DFT results

With HSE06 ΔSCF on r2SCAN+rVV10 geometries, we obtain for a surface O atom (bonded to Si, and to Al of the adsorbate; 1.0 Å below the adsorbate-free surface's top heavy atom) beside reacted AlMe3 (split into C2H6Al (on O) and CH3 (on Si)) on dehydrated a-SiO2 (strained, exposed Si sites, 1.4 free OH nm⁻²) (adsorbate coverage of 0.69 per nm²) (remark: its lab check passed, but had no case like this; one small patch, and a learned potential made the glass; the surface is metastable, as it has a lower form; other products may be lower) a core-level O 1s binding energy (from the vacuum level of the adsorbate-free surface, calibrated to one measured line) of 536.51 eV and a core-level O 1s binding-energy shift (relative to the substrate's own line) of -1.65 eV.